DFT results

With r2SCAN+rVV10, we obtain for the ligand transfer F* + CH3OH → OCH3* + HF, which hands OCH3 to a top Ga atom (originally bonded to 3 F and 2 O) on fluorinated β-Ga2O3(010) with 11.6 F/nm² (1.37 nm² supercell) (remark: the surface is metastable, as it has a lower form) a length of the new O-Ga bond in the product of 1.98 Å.